Simulation summary

Crystal & Case & Functional & Remark & Maxwellian electron-impact ionization rate coefficient at Te = 2 eV [m³/s] & Maxwellian electron-impact ionization rate coefficient at Te = 3 eV [m³/s] & Maxwellian electron-impact ionization rate coefficient at Te = 5 eV [m³/s] & Maxwellian electron-impact ionization rate coefficient at Te = 10 eV [m³/s] \\
\hline
gaseous SnCp & name: (cyclopentadienyl)tin & binary-encounter-Bethe (BEB) theory on G0W0 levels//ωB97X-D3(BJ) & not checked against measurements & 2.4e-15 & 1e-14 & 4.3e-14 & 1.6e-13 \\
gaseous Fe(CO)3(NCMe) & name: (acetonitrile)tricarbonyliron & binary-encounter-Bethe (BEB) theory on G0W0 levels//ωB97X-D3(BJ) & not checked against measurements & 1.1e-15 & 5.5e-15 & 2.8e-14 & 1.3e-13 \\
gaseous ZnHPh & name: hydrido(phenyl)zinc & binary-encounter-Bethe (BEB) theory on G0W0 levels//ωB97X-D3(BJ) & not checked against measurements & 6.6e-16 & 4.7e-15 & 2.7e-14 & 1.3e-13 \\
gaseous PHF & name: fluorohydridophosphorus & binary-encounter-Bethe (BEB) theory on G0W0 levels//ωB97X-D3(BJ) & not checked against measurements & 1.3e-16 & 1e-15 & 6.4e-15 & 3.3e-14 \\
gaseous BiCl & name: bismuth monochloride & binary-encounter-Bethe (BEB) theory on G0W0 levels//ωB97X-D3(BJ) & not checked against measurements & 6.4e-16 & 4e-15 & 2e-14 & 8.2e-14 \\
gaseous AlMe(OSiMe3) & name: methyl(trimethylsiloxo)aluminium & binary-encounter-Bethe (BEB) theory on G0W0 levels//ωB97X-D3(BJ) & not checked against measurements & 7.5e-16 & 5.2e-15 & 3.1e-14 & 1.6e-13 \\
gaseous CoMe(CO) & name: carbonyl(methyl)cobalt & binary-encounter-Bethe (BEB) theory on G0W0 levels//ωB97X-D3(BJ) & not checked against measurements & 4.2e-16 & 2.8e-15 & 1.6e-14 & 7.4e-14 \\
gaseous MeCpH & name: 1-methylcyclopentadiene & binary-encounter-Bethe (BEB) theory on G0W0 levels//ωB97X-D3(BJ) & not checked against measurements & 5.4e-16 & 3.7e-15 & 2.2e-14 & 1.1e-13 \\
gaseous MoCl5(NHMe) & name: pentachloro(methylamido)molybdenum & binary-encounter-Bethe (BEB) theory on G0W0 levels//ωB97X-D3(BJ) & not checked against measurements & 6.6e-16 & 5.9e-15 & 4e-14 & 2.1e-13 \\
gaseous RuF2(CO) & name: carbonyldifluororuthenium & binary-encounter-Bethe (BEB) theory on G0W0 levels//ωB97X-D3(BJ) & not checked against measurements & 1.4e-16 & 1.4e-15 & 1e-14 & 6e-14 \\
gaseous [LiH]2 & name: lithium hydride dimer & binary-encounter-Bethe (BEB) theory on G0W0 levels//ωB97X-D3(BJ) & not checked against measurements & 7.5e-16 & 4.2e-15 & 1.9e-14 & 6.5e-14 \\
gaseous YI & name: yttrium monoiodide & binary-encounter-Bethe (BEB) theory on G0W0 levels//ωB97X-D3(BJ) & not checked against measurements & 3e-15 & 1.3e-14 & 4.7e-14 & 1.5e-13 \\
gaseous BO2 & name: boron dioxide & binary-encounter-Bethe (BEB) theory on G0W0 levels//ωB97X-D3(BJ) & not checked against measurements & 2e-17 & 3e-16 & 3.1e-15 & 2.2e-14 \\
gaseous HfO & name: hafnium monoxide & binary-encounter-Bethe (BEB) theory on G0W0 levels//ωB97X-D3(BJ) & not checked against measurements & 9.1e-16 & 4.7e-15 & 2e-14 & 7.3e-14 \\
gaseous SbH2(OSiMe3) & name: dihydrido(trimethylsiloxo)antimony & binary-encounter-Bethe (BEB) theory on G0W0 levels//ωB97X-D3(BJ) & not checked against measurements & 4.9e-16 & 4.2e-15 & 2.8e-14 & 1.4e-13 \\
gaseous Rh(C5Me5)(C2H4) & name: (ethylene)(pentamethylcyclopentadienyl)rhodium & binary-encounter-Bethe (BEB) theory on G0W0 levels//ωB97X-D3(BJ) & not checked against measurements & 2.9e-15 & 1.5e-14 & 7.4e-14 & 3.3e-13 \\
gaseous TiCpMe3 & name: (cyclopentadienyl)trimethyltitanium & binary-encounter-Bethe (BEB) theory on G0W0 levels//ωB97X-D3(BJ) & not checked against measurements & 9.6e-16 & 6.9e-15 & 4.1e-14 & 2e-13 \\
gaseous Pt(PF3)2 & name: bis(trifluorophosphine)platinum & binary-encounter-Bethe (BEB) theory on G0W0 levels//ωB97X-D3(BJ) & not checked against measurements & 5.6e-16 & 3.9e-15 & 2.3e-14 & 1.2e-13 \\
gaseous InCl(PH3) & name: chloro(phosphine)indium & binary-encounter-Bethe (BEB) theory on G0W0 levels//ωB97X-D3(BJ) & not checked against measurements & 6.3e-16 & 4.5e-15 & 2.5e-14 & 1.1e-13 \\
gaseous Fe(dmbd)(CO)3 & name: tricarbonyl(2,3-dimethylbutadiene)iron & binary-encounter-Bethe (BEB) theory on Hartree-Fock orbitals with an ωB97M-V threshold & not checked against measurements; its ionization threshold is unsure & 6.2e-16 & 4.1e-15 & 2.5e-14 & 1.4e-13 \\
gaseous Ge(SMe)4 & name: tetrakis(methanethiolato)germane & binary-encounter-Bethe (BEB) theory on G0W0 levels//ωB97X-D3(BJ) & not checked against measurements & 1.4e-15 & 1e-14 & 5.7e-14 & 2.6e-13 \\
gaseous Mo(NtBu)2(NMe2)2 & name: bis(tert-butylimido)bis(dimethylamido)molybdenum & binary-encounter-Bethe (BEB) theory on G0W0 levels//ωB97X-D3(BJ) & not checked against measurements & 2e-15 & 1.3e-14 & 7.8e-14 & 3.8e-13 \\
gaseous Sn(SH)2 & name: bis(sulfanyl)tin & binary-encounter-Bethe (BEB) theory on G0W0 levels//ωB97X-D3(BJ) & not checked against measurements & 7.6e-16 & 5.2e-15 & 2.8e-14 & 1.2e-13 \\
gaseous Ru(C6H6)(C4H6) & name: (benzene)(butadiene)ruthenium & binary-encounter-Bethe (BEB) theory on G0W0 levels//ωB97X-D3(BJ) & not checked against measurements & 2.5e-15 & 1.3e-14 & 6.4e-14 & 2.7e-13 \\